Simulation summary

1. a-Al2O3-coated a-SiO2, O atom (bonded to 3 Al at 1.77 to 1.88 Å; 2.3 Å from the defect's centre; 3.7 Å into the amorphous Al2O3 from the interface) at interstitial H (charge -1; 2.2 Å into the amorphous Al2O3 from the interface) in a stack: HSE06 hybrid DFT (remark: one small model of the interface; includes a wider rearrangement of the stack) q_O (IAO, ground state) -0.91 e